transition-state theory on optB88-vdW//r2SCAN+rVV10 (no better than guessing on published processes) run on clean Ge(100)-p(2×2) with buckled dimers vs. amorphous SiO₂ with 4.1 OH/nm², initial uptake of BCl3 with no inhibitor, partial pressure of the precursor: 10 Pa (remark: r2SCAN+rVV10 missed its lab check on sticking probabilities; first steps on ideal surfaces, not a film's selectivity; one patch of a glass that a learned potential made; the limits are for a further step that takes 1 s or no time; the slab has a lower form; this approach missed its lab check on selectivity; uptake on bare Ge may be too low) finished: lower limit of log10 of the uptake rate on bare Ge over that on SiO2 (400 °C) = -6.2, lower limit of log10 of the uptake rate on bare Ge over that on SiO2 (500 °C) = -6.9, lower limit of log10 of the uptake rate on bare Ge over that on SiO2 (600 °C) = -7.4, upper limit of log10 of the uptake rate on bare Ge over that on SiO2 (400 °C) = 0.8, upper limit of log10 of the uptake rate on bare Ge over that on SiO2 (500 °C) = 1.2, upper limit of log10 of the uptake rate on bare Ge over that on SiO2 (600 °C) = 1.5